{"formula": "rutile (TiO2)", "case": "H interstitial, charge 0, spin 1/2, about C1 symmetry, nucleus: Ti with 6 O at 1.97 to 2.12 Å, with the most spin", "xc": "PBEsol on HSE06 geometries", "remark": "not checked against measurements", "e²qQ/h of ⁴⁷Ti [MHz]": 5.19}